At the HSE06 + Boltzmann transport with a constant relaxation time level, Y5Ge3C (space group P63/mcm) (crystal structure from r2SCAN) (remark: the same calculation in r2SCAN missed its lab check on Hall coefficients for a constant mean free path; so anisotropic that a polycrystal's value can lie far from the mean) shows an ordinary Hall coefficient for B ∥ a and ωcτ ≪ 1 at 295 K (RH < 0 for electrons) of 6.54 ×10⁻¹⁰ m³/C, a normal Hall coefficient at 295 K in a weak magnetic field parallel to c (negative for n-type conduction) of -47.9 ×10⁻¹⁰ m³/C and an ordinary ⟨RH⟩ (295 K, B → 0, orientation average) of -11.6 ×10⁻¹⁰ m³/C.